| Compound | Space group | Case | Theory | Remark | Result |
|---|---|---|---|---|---|
| AlZnON | Pmc2_1 | substitutional C impurity at the N site (CN) | r²SCAN with HSE06 band edges | - | unpaired electron number in the q = +1 state 2; unpaired electron number in the q = 0 state 1; unpaired electron number in the q = -1 state 0.00 |
| NaKS | Pnma | substitutional Mg impurity at the Na site (MgNa) | r²SCAN with HSE06 band edges | - | transition level ε(1+/0) measured from the VBM 3.54 eV; transition level ε(1+/0) measured down from the CBM 0.07 eV |
| K3SeO4F | I4/mcm | F vacancy (VF) | DD-RSH-CAM | further charges may be stable | transition level ε(1+/0) measured from the VBM 8.36 eV; transition level ε(1+/0) measured down from the CBM 1.24 eV |
| AlK3P2 | P-1 | substitutional S impurity at the P site (SP), 2i site at (0.41, 0.41, 0.96), under the growth conditions most favorable for the defect | r²SCAN+rVV10 with HSE06 band edges | further charges may be stable | midgap formation energy 0.30 eV |